Computed values

HSE06 predicts that vanadium on W's site beside C on S's site in free-standing monolayer 2H-WS2 (remark: a hybrid suits the metal reservoir poorly; a lower bound, as the guest's own compounds aren't counted; not checked against measurements) has a formation energy when neutral (W-rich, with V from bcc V and C from graphite) of 2.35 eV and a formation energy when neutral (S-rich, with V from bcc V and C from graphite) of 0.98 eV.